Compound	Case	Method	Remark	Reaction energy of the ligand uptake step [eV]
α-AlF3(01-12) at its sixfold site	reaction Al(CH3COO)* + F* + CH3COOH(g) → Al(CH3COO)2* + HF(g) at a top Al atom (originally bonded to 6 F), 1.92 nm² cell	ωB97M-V//r²SCAN+rVV10	not checked against measurements; a state may be metastable	-0.46